{"formula": "amorphous Ga-Zn-O with Ga:Zn = 2:1", "case": "Ga atom (bonded to 5 O; 3.54 Å from the defect) at interstitial H (charge -1; as H on metal; nearest metals Zn at 1.6 Å, Zn at 1.7 Å, Zn at 2.4 Å, Zn at 2.8 Å and Ga at 3.5 Å)", "xc": "HSE06 on r²SCAN geometries", "remark": "such values missed their lab check; a learned potential made the glass; usually not the lowest form at this charge; includes a lasting rearrangement of the glass", "⁷¹Ga C_Q [MHz]": -16.6}
{"formula": "Mg4Ir7As6", "sg": "Im-3m", "case": "r2SCAN structure", "xc": "HSE06", "specific Sharvin conductance, (001) plane [×10¹⁵ S/m²]": 0.234, "specific Sharvin conductance, (110) plane [×10¹⁵ S/m²]": 0.260, "specific Sharvin conductance, (111) plane [×10¹⁵ S/m²]": 0.276}
{"formula": "hydroxylated (0001) surface of α-quartz SiO2 with 9.7 geminal silanol groups nm⁻²", "case": "etch step (*O)2Si(OH)2 + COF2(g) → (*O)2SiF(OH) + COF(OH)(g) (COF2 replacing OH), 1.44 nm² surface cell", "xc": "r²SCAN+rVV10", "d(Si–F) of the new bond in the product [Å]": 1.59}
{"formula": "Si-doped GaN (P63mc, 2.08% of Ga sites substituted, 9.2×10²⁰ cm⁻³)", "case": "periodically repeated neutral dopants, lattice constants fixed at the undoped r2SCAN values, no SOC", "xc": "TASK on r²SCAN geometries", "remark": "not checked against measurements", "number of free electrons per dopant atom": 1}
{"formula": "clean W(110) surface", "case": "H2 adsorbed, 10 Pa gas pressure, 1.13 nm² cell", "xc": "transition-state theory on r²SCAN+rVV10", "remark": "the adsorbed molecule has a nearly broken bond", "log10 θeq of the intact molecule at 250 °C, neglecting reactions": -4.5}
{"formula": "4H-SiC", "sg": "P63mc", "case": "O on C's site next to a vacancy of Si, 4H polytype, charge 0, spin 1, on the hexagonal site of C and the quasi-cubic site of Si, about Cs symmetry, nucleus: C with 3 Si at 1.82 to 1.83 Å, 3.3 Å from the atom with the most spin", "xc": "r²SCAN on HSE06 geometries", "integrated spin magnetization in the atom's Voronoi volume [electrons]": 0.426}
{"formula": "amorphous Al2O3 with 7.2 OH/nm²", "case": "reaction O-H* + Mo(PhEt)2 → O-Mo(PhEt)(PhEt·H)* (Mo(PhEt)2 = bis(ethylbenzene)molybdenum), 2.22 nm² supercell", "xc": "HSE06-D3(BJ)//r²SCAN+rVV10", "remark": "not checked against measurements; one patch of a glass that a learned potential made; other bonds change too; the slab has a lower form", "reaction energy to the adsorbed products relative to the separated reactants (annealed surface) [eV]": -1.03}
{"formula": "isolated Ru adatom on an (11-20)-oriented hcp Ru surface", "case": "ideal bulk-truncated surface", "xc": "RPBE", "remark": "the same calculation in r2SCAN missed its lab check; uses lower magnetic states in which it wasn't relaxed; this ideal face wouldn't be stable in equilibrium", "energy barrier to migration parallel to [001] [eV]": 0.75, "activation energy for migration across [001] [eV]": 1.27}